First-principles data

We ran r2SCAN with independent particles and HSE06's gap, at long wavelengths on NaSrP [P-62m] (gap: HSE06, wavelength: 589, thickness: 500) and found that its index of refraction n(λ → ∞) at the independent-particle level is 2.61 and its zero-frequency birefringence at the independent-particle level is 0.021.